CaPd2Si2 (#139), As_Si center, substitution level 1/10
functional: MACE-MPA-0 (machine-learned potential)
substitution energy: -0.02 eV

tetragonal strontium hafnium oxide (#140), Pb_Sr center, substitution level 1/8
functional: RPBE
remark: doubtful: it includes the strain energy of another functional's geometry
substitution energy: 4.26 eV